According to r2SCAN+rVV10, a surface Ru atom (bonded to 9 Ru, and to C of the adsorbate; 0.1 Å above the adsorbate-free surface's top heavy atom; one of 2 alike) beside the adsorbed product of the step ZnEt* → Zn* + Et* (earlier: ZnEt2 dissociates at its bond to Et) on clean Ru(0001) surface (coverage 0.99 per nm²) (remark: the product may have lower forms) has a minimum Ru–Ru bond length of 2.59 Å, a longest Ru–Ru bond length of 2.75 Å and a surface–adsorbate Ru–C bond length of 2.17 Å.